Calculated properties

HSE predicts that a gamma-CsPbI₃(010) slab (Pnma) (d_slab = 9.5 Å) has a mean distance to the nearest neighbour of 3.201 Å, a distance between the film's outermost nuclei of 7.798 Å and a shortest distance between two atoms of 3.004 Å.

DD-r2SCANH predicts that Ge substituting for Si (next to 1 Si and 3 Te) in Si2Te2I (P-1) (1 in 12) has a theoretical widest gap near the Fermi level of 2.036 eV and a theoretical gap between filled and empty levels of 2.036 eV.

MS2 predicts that tetragonal CsBr₂ (I4/mmm) (remark: doubtful: it includes the strain energy of another functional's geometry) has a formation energy of -1.40 eV/atom.

Stillinger-Weber (force field) gives CdHg4STe4 (Imm2) a bulk modulus of 46 GPa.

GGA-PBEsol predicts that a (101)-oriented slab of Ta₃WRu₂ (slab thickness ca. 9 Å, Miller indices {310} in the underlying cubic lattice, Pt substitution at the outermost Ru positions) has a density of states within about 0.2 eV of the Fermi level of 0.839 states/eV per atom.

LDA predicts that V_Hf⁰ (site 2 of 3) in orthorhombic Hf₅Ga₆ (Cmmm) (44-atom simulation cell) has a density of states within about 0.4 eV of the Fermi level of 0.520 states/eV per atom.

r2SCAN+D3(BJ) predicts that monoclinic Hf₅S₈Se₂ (C2/m) has a lattice constant a of 22.50 Å, a lattice constant b of 3.655 Å, a lattice constant c of 8.661 Å, a density of 6.293 g/cm³, a mean distance to the nearest neighbour of 2.549 Å and a β of the conventional cell of 104.4 °.

r²SCAN gives an orthorhombic Nb₆Mo₅Mn(001) slab (Immm) (d_slab = 13.4 Å) a work function of 4.57 eV.

r2SCAN+rVV10 gives tin at the rhenium position in ReSTe (No. 216) (1 in 16) (remark: doubtful: the moment doesn't fit the electron count, so bands are partly filled on this k-mesh) a net spin moment of the cell of 1.75 μB and a largest spin moment on one atom of 0.441 μB.

r²SCAN predicts that Sr3Au2Ga4 (C2/m) has a volume of 25.1 Å³/atom.

r²SCAN gives a (110)-oriented slab of GaAlGe (~11 Å thick, indexed on the ordered crystal's axes, outermost Al replaced by In) a density of states within about 0.2 eV of the Fermi level of 0.392 states/eV per atom.

r2SCAN+D3(BJ)-ATM gives a sheet of Li2HfCl6 (R-3) (1 layer) an electron affinity of 3.75 eV.

rVV10 gives Hf2NbMn3 (P4/mmm) a magnetic moment of 0.21 μB/atom.

MACE-MPA-0 (machine-learned potential) gives trigonal FeIr₂ (P-3m1) a bulk modulus of 284 GPa.

r²SCAN predicts that an orthorhombic Zr₆C₂O(010) slab (Pnnm) (d_slab = 11.3 Å) has a surface energy of 2.26 J/m2.

r²SCAN predicts that scheelite-type LuVO4 (I41/a) has a hole mass (harmonic mean over directions) of 2.073 m_e.

HSE predicts that a tetragonal Pd₄P(001) slab (I4₁/a) (d_slab = 8.3 Å) (remark: doubtful: it includes the strain energy of another functional's geometry) has a surface energy of 1.39 J/m2.

MS-PBEl gives a trigonal CeAl₂Ge₂(11-20) slab (P-3m1) (d_slab = 8.5 Å) (remark: doubtful) a spin polarisation near the Fermi level of 47.30 %.

r²SCAN gives an orthorhombic NiAuSn₂(001) slab (Pmmn) (d_slab = 9.0 Å) a surface energy of 0.84 J/m2.

GGA-PBEsol predicts that hexagonal Hf₆RuGa₂ (P-62m) has a density of states within about 0.4 eV of the Fermi level of 0.939 states/eV per atom.

LDA gives the (010) surface of Sc2Se3 (P21/m) (7.6 Å film) an ionization potential of 6.16 eV.

LDA predicts that tetragonal Ir₅Sn₇ (I4mm) has a density of states within about 0.4 eV of the Fermi level of 0.394 states/eV per atom.

r²SCAN predicts that Cuᵢ⁰ in monoclinic Ba₈RhAu₂Cu (P2/m) (24 atoms per supercell, pure elements as reference) has a formation energy of 0.59 eV.

HSE predicts that monoclinic Zr₂Ta₂WC₅ (C2/m) has a density of states within about 0.4 eV of the Fermi level of 0.265 states/eV per atom.

r²SCAN predicts that a MnCu₂Al Heusler alloy(110) slab (d_slab = 8.3 Å) has a work function of 4.52 eV.

r²SCAN gives a tetragonal Ni₃Sn(100) slab (I4/mmm) (d_slab = 7.5 Å) a surface energy of 1.86 J/m2.

r²SCAN predicts that V_Mo⁰ (next to 5 Se and 1 Te) in monoclinic TaMo₃Se₇Te (Cm) (24 atoms per supercell, pure elements as reference) (remark: doubtful: it includes the strain energy of another functional's geometry) has a formation energy of 4.41 eV.

r²SCAN gives a rhombohedral Pt₂Au₃(10-11) slab (R-3m) (d_slab = 7.3 Å) a mean distance to the nearest neighbour of 2.724 Å, a distance between the film's outermost nuclei of 6.561 Å and a shortest distance between two atoms of 2.697 Å.

HSE06+D3 gives an ultrathin sheet of monoclinic LiScI₄ (C2/m) (thickness of 4 layers) a mean distance to the nearest neighbour of 2.874 Å, a height between the outermost atoms of 23.97 Å and a mean spacing of the layers of 6.850 Å.

HSE predicts that a rhombohedral Sc₄Rh₂CoPd(10-10) slab (R-3m) (d_slab = 6.5 Å) has a theoretical band gap of 0.00 eV.

GGA-PBEsol gives cubic NbMo₃ (Fm-3m) a formation energy of -0.09 eV/atom.

HSE gives Pb_Al (next to 6 Al and 8 Fe) in tetragonal Fe₂NiAl₃ (P4/mmm) (1 of 12 replaced) a density of states within about 0.4 eV of the Fermi level of 0.219 states/eV per atom, a spin polarisation near the Fermi level of -12.72 % and a largest spin moment on one atom of 0.499 μB.